InP (space group F-43m, No. 216), tensile axis ∥ [211], all other σij = 0
functional: r2SCAN
lateral strain in the [01-1] direction at 1% elongation: -0.3 %
lateral strain in the [01-1] direction at 2.5% elongation: -0.9 %
lateral strain in the [01-1] direction at 5% elongation: -1.6 %
lateral strain in the [01-1] direction at 7.5% elongation: -2.2 %
lateral strain in the [01-1] direction at 10% elongation: -2.7 %
lateral strain in the [01-1] direction at 12.5% elongation: -3.1 %

CoSi2 (space group Fm-3m, No. 225), CaF2 structure, [100] tensile test at a constant negative hydrostatic pressure of magnitude 2 GPa, other stresses relaxed, stress and strain zeroed at that pressure
functional: r2SCAN
remark: run without spin, though a magnetic state lies lower at the highest stress; past the first instability in r2SCAN
strain perpendicular to both the pulling direction and [010] at 60% axial extension: -9.9 %
strain perpendicular to both the pulling direction and [010] at 62.5% axial extension: -10.0 %
strain perpendicular to both the pulling direction and [010] at 65% axial extension: -10.1 %

AlNi (space group Pm-3m, No. 221), tensile axis ∥ [100], all other σij = 0
functional: r2SCAN
lateral strain in the [010] direction at 15% elongation: -5.5 %
lateral strain in the [010] direction at 17.5% elongation: -6.3 %
lateral strain in the [010] direction at 20% elongation: -7.1 %
lateral strain in the [010] direction at 22.5% elongation: -7.9 %
lateral strain in the [010] direction at 25% elongation: -8.5 %
lateral strain in the [010] direction at 27.5% elongation: -9.1 %

GeTe (space group R3m, No. 160), polar rhombohedral structure, in tension along [0001], other stresses relaxed
functional: r2SCAN
lateral strain in the [2-1-10] direction at 8.8% elongation: -1.3 %
lateral strain in the [2-1-10] direction at 10% elongation: -1.5 %
lateral strain in the [2-1-10] direction at 11% elongation: -1.6 %
lateral strain in the [2-1-10] direction at 12.5% elongation: -1.8 %
lateral strain in the [2-1-10] direction at 15% elongation: -2.2 %

MoSi2 (space group I4/mmm, No. 139), C11b, compression ∥ [100], all other σij = 0
functional: r2SCAN
remark: past the first instability in r2SCAN
transverse strain perpendicular to the loading direction and to [010] at 17% compressive strain: 1.5 %
transverse strain perpendicular to the loading direction and to [010] at 18% compressive strain: 1.4 %

Cu (space group Fm-3m, No. 225), uniaxial tension along [111] superimposed on a constant hydrostatic tensile stress of 2 GPa, other stress components relaxed, stress and strain relative to the hydrostatic state
functional: r2SCAN
remark: past the first instability in r2SCAN
lateral strain in the [1-10] direction at 22.5% elongation: -2.9 %
lateral strain in the [1-10] direction at 25% elongation: -3.1 %
lateral strain in the [1-10] direction at 27.5% elongation: -3.3 %

TiN (space group Fm-3m, No. 225), relaxed [111] tensile loading at a fixed hydrostatic pressure of 8 GPa, with the pressurized crystal as the stress and strain reference
functional: r2SCAN
remark: past the first instability in r2SCAN
strain perpendicular to both the pulling direction and [1-10] at 35% axial extension: -4.6 %
strain perpendicular to both the pulling direction and [1-10] at 37.5% axial extension: -4.7 %
strain perpendicular to both the pulling direction and [1-10] at 40% axial extension: -4.8 %
strain perpendicular to both the pulling direction and [1-10] at 42.5% axial extension: -5.1 %
strain perpendicular to both the pulling direction and [1-10] at 45% axial extension: -5.4 %
strain perpendicular to both the pulling direction and [1-10] at 47.5% axial extension: -6.0 %

Rh (space group Fm-3m, No. 225), tensile axis ∥ [111], all other σij = 0
functional: r2SCAN
remark: run without spin, though a magnetic state lies lower at the highest stress; past the first instability in r2SCAN
strain perpendicular to both the pulling direction and [1-10] at 10% axial extension: -1.6 %
strain perpendicular to both the pulling direction and [1-10] at 12.5% axial extension: -1.9 %
strain perpendicular to both the pulling direction and [1-10] at 15% axial extension: -2.3 %
strain perpendicular to both the pulling direction and [1-10] at 17.5% axial extension: -2.5 %
strain perpendicular to both the pulling direction and [1-10] at 20% axial extension: -2.8 %
strain perpendicular to both the pulling direction and [1-10] at 22.5% axial extension: -3.0 %

MoS2 (space group P6_3/mmc, No. 194), 2H structure, tensile strain applied along [2-1-10], other strain components free to relax
functional: r2SCAN+rVV10
remark: the structure may change to another form before the highest stress
strain perpendicular to both the pulling direction and [0001] at 15.3% axial extension: -5.3 %
strain perpendicular to both the pulling direction and [0001] at 15.6% axial extension: -5.3 %
strain perpendicular to both the pulling direction and [0001] at 15.9% axial extension: -5.5 %
strain perpendicular to both the pulling direction and [0001] at 16.2% axial extension: -5.6 %
strain perpendicular to both the pulling direction and [0001] at 16.9% axial extension: -6.0 %
strain perpendicular to both the pulling direction and [0001] at 17.5% axial extension: -6.5 %

BN (space group F-43m), in tension along [111], other stresses relaxed
functional: r2SCAN
strain perpendicular to both the pulling direction and [1-10] at 10% axial extension: -0.7 %
strain perpendicular to both the pulling direction and [1-10] at 10.6% axial extension: -0.7 %
strain perpendicular to both the pulling direction and [1-10] at 11.2% axial extension: -0.8 %
strain perpendicular to both the pulling direction and [1-10] at 12.5% axial extension: -1.0 %

WSi2 (space group I4/mmm, No. 139), C11b structure, [100] tension at a constant hydrostatic pressure of 4 GPa, other stress components relaxed, stress and strain relative to the hydrostatic state
functional: r2SCAN
strain perpendicular to both the pulling direction and [010] at 1% axial extension: -0.1 %
strain perpendicular to both the pulling direction and [010] at 2.5% axial extension: -0.3 %
strain perpendicular to both the pulling direction and [010] at 5% axial extension: -0.6 %
strain perpendicular to both the pulling direction and [010] at 7.5% axial extension: -0.9 %
strain perpendicular to both the pulling direction and [010] at 10% axial extension: -1.2 %
strain perpendicular to both the pulling direction and [010] at 12.5% axial extension: -1.4 %

GaAs (space group F-43m, No. 216), uniaxial tension along [100] superimposed on a constant hydrostatic tensile stress of 2 GPa, other stress components relaxed, stress and strain relative to the hydrostatic state
functional: r2SCAN
strain perpendicular to both the pulling direction and [010] at 15% axial extension: -2.7 %
strain perpendicular to both the pulling direction and [010] at 17.5% axial extension: -2.9 %
strain perpendicular to both the pulling direction and [010] at 20% axial extension: -3.1 %
strain perpendicular to both the pulling direction and [010] at 22.5% axial extension: -3.3 %
strain perpendicular to both the pulling direction and [010] at 25% axial extension: -3.4 %
strain perpendicular to both the pulling direction and [010] at 27.5% axial extension: -3.7 %

Al2O3 (space group R-3c), corundum-type structure, in tension along [10-10], other stresses relaxed
functional: r2SCAN
strain perpendicular to both the pulling direction and [-12-10] at 1% axial extension: -0.2 %
strain perpendicular to both the pulling direction and [-12-10] at 2.5% axial extension: -0.4 %
strain perpendicular to both the pulling direction and [-12-10] at 5% axial extension: -0.7 %
strain perpendicular to both the pulling direction and [-12-10] at 7.5% axial extension: -0.8 %
strain perpendicular to both the pulling direction and [-12-10] at 8.8% axial extension: -0.8 %
strain perpendicular to both the pulling direction and [-12-10] at 10% axial extension: -0.8 %

ZrO2 (space group P4_2/nmc, No. 137), tetragonal structure, in tension along [001], other stresses relaxed
functional: r2SCAN
strain perpendicular to both the pulling direction and [100] at 1% axial extension: -0.1 %
strain perpendicular to both the pulling direction and [100] at 2.5% axial extension: -0.2 %

CdTe (space group F-43m, No. 216), tensile axis ∥ [110], all other σij = 0
functional: r2SCAN
strain perpendicular to both the pulling direction and [001] at 1% axial extension: 0.0 %
strain perpendicular to both the pulling direction and [001] at 2.5% axial extension: 0.0 %
strain perpendicular to both the pulling direction and [001] at 5% axial extension: 0.0 %
strain perpendicular to both the pulling direction and [001] at 7.5% axial extension: 0.2 %
strain perpendicular to both the pulling direction and [001] at 10% axial extension: 0.4 %
strain perpendicular to both the pulling direction and [001] at 12.5% axial extension: 0.7 %

Si (space group Fd-3m), in compression along [111], other stresses relaxed
functional: r2SCAN
ε_trans along [1-10] at ε_axial = −21%: 4.8 %
ε_trans along [1-10] at ε_axial = −22%: 5.2 %

TaN (space group Fm-3m, No. 225), tensile axis ∥ [111], all other σij = 0
functional: r2SCAN
remark: in r2SCAN the structure is unstable, or nearly so, even before it's strained
strain perpendicular to both the pulling direction and [1-10] at 60% axial extension: -8.9 %

Ta (space group Im-3m, No. 229), tensile axis ∥ [111], all other σij = 0
functional: r2SCAN
remark: the structure may change to another form before the highest stress
lateral strain in the [1-10] direction at 9.4% elongation: -3.1 %
lateral strain in the [1-10] direction at 10% elongation: -3.4 %
lateral strain in the [1-10] direction at 12.5% elongation: -4.1 %
lateral strain in the [1-10] direction at 15% elongation: -4.7 %
lateral strain in the [1-10] direction at 17.5% elongation: -5.3 %
lateral strain in the [1-10] direction at 20% elongation: -5.7 %

AlN (space group P6_3mc, No. 186), ordered As-for-N substitution (1 per 8 N sites), wurtzite phase, neutral Al8N7As cell with P3m1 symmetry, under uniaxial tensile stress in the [0001] direction
functional: r2SCAN
lateral strain in the [2-1-10] direction at 11.2% elongation: -1.5 %
lateral strain in the [2-1-10] direction at 11.9% elongation: -1.5 %

GaN (space group P6_3mc, No. 186), ordered In-for-Ga substitution (1 per 6 Ga sites), wurtzite phase, neutral Ga5InN6 cell with P31m symmetry, under uniaxial tensile stress in the [0001] direction
functional: r2SCAN
strain perpendicular to both the pulling direction and [2-1-10] at 13.8% axial extension: -1.5 %
strain perpendicular to both the pulling direction and [2-1-10] at 15% axial extension: -1.4 %

LiTaO3 (space group R3c), LiNbO3-type structure, in compression along [0001], other stresses relaxed
functional: r2SCAN
remark: past the first instability in r2SCAN
ε_trans along [2-1-10] at ε_axial = −14%: 4.6 %
ε_trans along [2-1-10] at ε_axial = −16%: 5.2 %
ε_trans along [2-1-10] at ε_axial = −18%: 5.8 %
ε_trans along [2-1-10] at ε_axial = −20%: 6.2 %
ε_trans along [2-1-10] at ε_axial = −22%: 6.3 %
ε_trans along [2-1-10] at ε_axial = −24%: 6.1 %

W (space group Im-3m, No. 229), tensile axis ∥ [110], all other σij = 0
functional: r2SCAN
lateral strain in the [001] direction at 15% elongation: -2.9 %
lateral strain in the [001] direction at 17.5% elongation: -3.4 %
lateral strain in the [001] direction at 20% elongation: -3.8 %

C (space group Fd-3m, No. 227), relaxed [111] tensile loading at a fixed hydrostatic pressure of 8 GPa, with the pressurized crystal as the stress and strain reference
functional: r2SCAN
lateral strain in the [1-10] direction at 13.2% elongation: -0.5 %
lateral strain in the [1-10] direction at 13.8% elongation: -0.6 %
lateral strain in the [1-10] direction at 14.4% elongation: -0.6 %
lateral strain in the [1-10] direction at 15% elongation: -0.7 %

Ge (space group Fd-3m, No. 227), relaxed [111] tensile loading at a fixed hydrostatic pressure of 4 GPa, with the pressurized crystal as the stress and strain reference
functional: r2SCAN
strain perpendicular to both the pulling direction and [1-10] at 15% axial extension: -1.8 %
strain perpendicular to both the pulling direction and [1-10] at 17.5% axial extension: -2.1 %
strain perpendicular to both the pulling direction and [1-10] at 20% axial extension: -2.5 %
strain perpendicular to both the pulling direction and [1-10] at 22.5% axial extension: -2.9 %
strain perpendicular to both the pulling direction and [1-10] at 25% axial extension: -3.3 %

WC (space group P-6m2, No. 187), WC-type phase, stretched in the [2-1-10] direction under uniaxial stress conditions
functional: r2SCAN
strain perpendicular to both the pulling direction and [0001] at 30% axial extension: -11.5 %

CaF2 (space group Fm-3m, No. 225), CaF2 prototype, tensile axis ∥ [100], all other σij = 0
functional: r2SCAN
lateral strain in the [010] direction at 1% elongation: -0.2 %
lateral strain in the [010] direction at 2.5% elongation: -0.5 %
lateral strain in the [010] direction at 5% elongation: -1.0 %
lateral strain in the [010] direction at 7.5% elongation: -1.4 %
lateral strain in the [010] direction at 10% elongation: -1.8 %

Ru (space group P6_3/mmc, No. 194), relaxed [0001] tensile loading at a fixed hydrostatic pressure of 8 GPa, with the pressurized crystal as the stress and strain reference
functional: r2SCAN
remark: past the first instability in r2SCAN
lateral strain in the [2-1-10] direction at 10% elongation: -1.8 %
lateral strain in the [2-1-10] direction at 12.5% elongation: -2.1 %
lateral strain in the [2-1-10] direction at 15% elongation: -2.5 %
lateral strain in the [2-1-10] direction at 17.5% elongation: -2.9 %
lateral strain in the [2-1-10] direction at 20% elongation: -3.3 %
lateral strain in the [2-1-10] direction at 22.5% elongation: -3.8 %

Mo (space group Im-3m), in tension along [110], other stresses relaxed
functional: r2SCAN
strain perpendicular to both the pulling direction and [001] at 15% axial extension: -4.8 %
strain perpendicular to both the pulling direction and [001] at 17.5% axial extension: -5.2 %
strain perpendicular to both the pulling direction and [001] at 20% axial extension: -5.6 %

Nb (space group Im-3m, No. 229), tensile axis ∥ [110], all other σij = 0
functional: r2SCAN
remark: the structure may change to another form before the highest stress; past the first instability in r2SCAN
strain perpendicular to both the pulling direction and [001] at 30% axial extension: -6.9 %
strain perpendicular to both the pulling direction and [001] at 32.5% axial extension: -6.9 %
strain perpendicular to both the pulling direction and [001] at 35% axial extension: -7.0 %
strain perpendicular to both the pulling direction and [001] at 37.5% axial extension: -7.0 %
strain perpendicular to both the pulling direction and [001] at 40% axial extension: -7.1 %
strain perpendicular to both the pulling direction and [001] at 42.5% axial extension: -7.1 %

Co (space group P6_3/mmc, No. 194), relaxed [2-1-10] tensile loading at a fixed hydrostatic pressure of 8 GPa, with the pressurized crystal as the stress and strain reference
functional: PBEsol
lateral strain in the [0001] direction at 1% elongation: -0.2 %
lateral strain in the [0001] direction at 2.5% elongation: -0.4 %
lateral strain in the [0001] direction at 5% elongation: -0.9 %
lateral strain in the [0001] direction at 6.2% elongation: -1.1 %
lateral strain in the [0001] direction at 7.5% elongation: -1.4 %
lateral strain in the [0001] direction at 8.4% elongation: -1.6 %

Si3N4 (space group P6_3/m, No. 176), β-Si3N4 structure, uniaxial compression along [10-10], all other stress components relaxed
functional: r2SCAN
transverse strain perpendicular to the loading direction and to [0001] at 0.8% compressive strain: 0.3 %
transverse strain perpendicular to the loading direction and to [0001] at 2% compressive strain: 0.9 %
transverse strain perpendicular to the loading direction and to [0001] at 4% compressive strain: 1.7 %
transverse strain perpendicular to the loading direction and to [0001] at 6% compressive strain: 2.6 %
transverse strain perpendicular to the loading direction and to [0001] at 8% compressive strain: 3.4 %
transverse strain perpendicular to the loading direction and to [0001] at 10% compressive strain: 4.1 %

TiBaO3 (space group P4mm, No. 99), tetragonal perovskite structure, in tension along [001], other stresses relaxed
functional: r2SCAN
remark: in r2SCAN the structure is unstable, or nearly so, even before it's strained
strain perpendicular to both the pulling direction and [100] at 9.4% axial extension: -1.8 %
strain perpendicular to both the pulling direction and [100] at 10% axial extension: -1.9 %
strain perpendicular to both the pulling direction and [100] at 10.6% axial extension: -2.1 %
strain perpendicular to both the pulling direction and [100] at 11.2% axial extension: -2.2 %
strain perpendicular to both the pulling direction and [100] at 11.9% axial extension: -2.3 %